Simulation summary

| crystal | space group | method | result |
|---|---|---|---|
| SnF3 | P6/mmm | r2SCAN+rVV10 | net moment 0.00 μB/atom |
| In3GeO6 | Ia-3 | DFT-r2SCAN | volume 12.5 Å³/atom |